We ran r2SCAN+rVV10 on Hf6N (P-31m) and found that its Wad on Mg(0001) (r²SCAN+rVV10) is 2.79 J/m2, its interfacial energy γ with the magnesium (0001) surface calculated using r2SCAN+rVV10 is 0.29 J/m2 and its r2SCAN+rVV10 wetting ratio with Mg(0001) is 1.969.
When MgNi2O3 (Immm) is calculated with r2SCAN+rVV10, the Wad on Mg(0001) (r²SCAN+rVV10) is 1.67 J/m2, the interfacial energy γ with the magnesium (0001) surface calculated using r2SCAN+rVV10 is 0.41 J/m2 and the r2SCAN+rVV10 wetting ratio with Mg(0001) is 1.181.
We ran r2SCAN+rVV10 on Ga4AlAs5 (R3m) (partner: Mg(0001), face: (1 1 0)) and found that its Wad on Mg(0001) (r²SCAN+rVV10) is 1.09 J/m2, its r2SCAN+rVV10 wetting ratio with Mg(0001) is 0.77 and its interfacial energy γ with the magnesium (0001) surface calculated using r2SCAN+rVV10 is 0.50 J/m2.
When Ca2YO3 (Immm) is calculated with r2SCAN+rVV10, the Wad on Mg(0001) (r²SCAN+rVV10) is 1.34 J/m2, the interfacial energy γ with the magnesium (0001) surface calculated using r2SCAN+rVV10 is 0.20 J/m2 and the r2SCAN+rVV10 wetting ratio with Mg(0001) is 0.95.